Simulation summary

Q: What does TASK on r2SCAN geometries give for In2O3 (Ia-3) doped with titanium to 4.8×10²⁰ cm⁻³ (1.56% of the indium sites) (periodic array of neutral dopants, site beside 6 O, at the undoped r2SCAN lattice, site symmetry 2, no spin-orbit coupling) (remark: not checked against measurements; another form is close in energy, and other methods may prefer it)?
A: The mean energy of the lowest Ti d level in the conduction band (above the valence band edge) is 4.03 eV, the bottom of the lowest Ti d level in the conduction band (above the valence band edge) is 3.84 eV, the top of the lowest Ti d level in the conduction band (above the valence band edge) is 4.36 eV, the filling of the lowest Ti d level in the conduction band is 0.0 % and the share on Ti of the lowest Ti d level in the conduction band is 75 %.